DFT results

B3LYP-D4/C-PCM with 12 explicit outer waters run on [Cd(NO₃)₂(H₂O)₄]⁰(aq), pentagonal bipyramidal, singlet, ligand bound by 3 O; ligand, in any protonation state: nitrate finished: mean length of the bonds between Cd and ligand O = 2.578 Å, mean Cd–O(H2O) bond length = 2.302 Å, number of H-bonds donated by the solute to the outer waters = 7, hydrogen-bond number NHB (donor: outer waters, acceptor: solute) = 6
B3LYP-D4/C-PCM with 12 explicit outer waters run on [Cd(NO₃)(OH)(H₂O)₄]⁰(aq), octahedral, singlet, ligand bound by 1 O; ligand, in any protonation state: nitrate (remark: a species may have a lower form) finished: mean length of the bonds between Cd and ligand O = 2.555 Å, average cadmium–hydroxide bond distance = 2.173 Å, mean Cd–O(H2O) bond length = 2.376 Å, number of H-bonds donated by the solute to the outer waters = 8, hydrogen-bond number NHB (donor: outer waters, acceptor: solute) = 7